| crystal | space group | method | remark | magnetic moment [μB per atom] |
|---|---|---|---|---|
| Cd2CoFeO6 | P21/c | r2SCAN+U | - | 0.70 |
| Zr2OSe3 | P-3m1 | r2SCAN+rVV10 | - | 0.00 |
| Sc2ZrGe2 | P4/mbm | r2SCAN meta-GGA | - | 0.00 |
| ZnAl2Se4 | Pm | r2SCAN meta-GGA | - | 0.00 |
| BNb2Rh6 | I4/mmm | r2SCAN meta-GGA | - | 0.00 |
| Cu3TaTe4 | P-43m | HSEsol | - | 0.00 |
| Na4SnO3 | Cc | DFT (PBE) | - | 0.00 |
| Sn2Th | Cmcm | r2SCAN meta-GGA | - | 0.00 |
| Bi2Se2Sn5Te6 | P-3m1 | r2SCAN+rVV10 | - | 0.00 |
| URu3Si2 | P6/mmm | r2SCAN meta-GGA | - | 0.32 |
| MnO6Sn2 | P42/mnm | r2SCAN meta-GGA | - | 0.33 |
| CaF3Li | R3c | r2SCAN+rVV10 | - | 0.00 |
| As7Ba2Cu3Fe6 | Imm2 | r2SCAN meta-GGA | - | 0.00 |
| Au5Li3Na8O8 | Amm2 | r2SCANh | - | 0.00 |
| CsLuCl4 | P2/c | DFT (PBE) | - | 0.00 |
| Bi2InTe3Cl3 | R3 | r2SCAN+rVV10 | - | 0.00 |
| BrRb5Te2 | Imm2 | r2SCAN+rVV10 | - | 0.00 |
| B19 MoPt | - | DFT (PBE) | - | 0.00 |
| C2CrCsO6 | R-3 | r2SCAN+U | the magnetic order is undecided | 0.30 |
| BNb3Si3Ta2 | P63/mcm | DFT (PBE) | - | 0.00 |
| RhSn4 | P21/m | r2SCAN meta-GGA | - | 0.00 |
| I2La2Te | R-3m | r2SCAN+D4 | - | 0.00 |
| AgBrHgS | Pmma | DFT (PBE) | - | 0.00 |
| Cr2O6V | Pna21 | r2SCANh | - | 0.56 |
| P2Ru3SiTi3 | P-62m | DFT (PBE) | - | 0.00 |
| Th2RuC2 | I4/mmm | r2SCAN meta-GGA | - | 0.00 |
| AsHf2I2 | R-3m | DFT (PBE) | - | 0.00 |
| B2OScTi2 | Cmmm | DFT (PBE) | - | 0.00 |
| AlAu4 | I4/m | r2SCAN meta-GGA | - | 0.00 |
| AuCoPb2Th2 | I-42d | r2SCAN meta-GGA | - | 0.00 |
| BeMn2N3 | I-4m2 | r2SCAN+rVV10 | - | 0.00 |
| K2O | P42/mnm | DFT (PBE) | - | 0.00 |